Computed values

When SnPt2Se6 (tin platinum selenide) [P-3m1, #164] (biaxial ε_∥ = +1.5%, (0001) plane) is calculated with r2SCAN+D3(BJ), the out-of-plane strain normal to (0001) is -2.526 %.
We ran DFT-PBEsol on Sr2ScTaO6 [P4/mmm] (remark: without LO-TO splitting) and found that its highest Γ-point phonon frequency is 846 cm-1.
When In2S3 [C2/m] (+3% biaxial strain in the (001) plane, other dimensions held) is calculated with DFT (r2SCAN), the strain-induced change in total energy is 14.89 meV per atom and the mean biaxial stress (tension positive) is 3.136 GPa.
We ran DFT (r2SCAN) on TaWIr10 [C2/m] and found that its theoretical E_gap is 0.00 eV.